Calculated properties

Lu6ZnAl5 (Cmmm) was studied in PBEsol, where its ΔH_f equals -0.38 eV/atom. tetragonal BaMgIn₃ (I-4m2, #119) (-1.5% uniaxial strain parallel to [100]) was studied in r2SCAN, where its density of states within about 0.2 eV of the Fermi energy equals 0.299 states/eV per atom. Within r2SCAN, tetragonal TiW (P4/mmm, #123) is found to have a density of states within about 0.4 eV of the Fermi energy of 1.470 states/eV per atom and a relative energy vs. Fd-3m ordering of 146.6 meV per atom. Within r2SCAN+D3(BJ), monoclinic RuO₄ (C2/c, #15) ((100) in-plane biaxial strain of -3%) is found to have a maximum first-shell Ru–neighbour separation r_max of 1.688 Å and a perpendicular strain ε_⊥ along the (100) normal of 1.691 %. Within HISS, tetragonal PtRhNiAl₃ (I4/mmm, #139) is found to have a theoretical band gap E_g of 0.00 eV. Within r2SCAN+rVV10, orthorhombic CS₂ (Cmce, #64) (pressure: 0.5 GPa) is found to have a volume per atom of 23.7 A^3/atom. tetragonal ordered GeS₀.₅Se₀.₅ (P4/mmm, #123) was studied in PBEsol (remark: without LO-TO splitting), where its ω_max(Γ) equals 131 1/cm. orthorhombic Nb₆Cr₅Ni (Immm, #71) (-1.2% uniaxial strain parallel to [001]) was studied in MACE-MPA-0 (machine-learned potential), where its E_strained − E_unstrained equals 0.775 meV per atom and its uniaxial tensile stress (negative in compression) equals -1.384 GPa. Within rev-vdW-DF2, monoclinic WSn₃S₂Se₆ (P2/m, #10) is found to have a density of states within about 0.4 eV of the Fermi energy of 0.363 states/eV per atom. trigonal AlB₅N₆ (P3m1, #156) (pressure: 3 GPa) was studied in GW (G₀W₀@PBE), where its theoretical direct gap E_g,dir equals 6.259 eV. orthorhombic NbMo (Imm2, #44) was studied in r2SCAN, where its volume per atom equals 16.7 A^3/atom. monoclinic Hf₂CN (C2/m, #12) (pressure: 3 GPa) was studied in LAK, where its density of states within about 0.2 eV of the Fermi energy equals 0.204 states/eV per atom.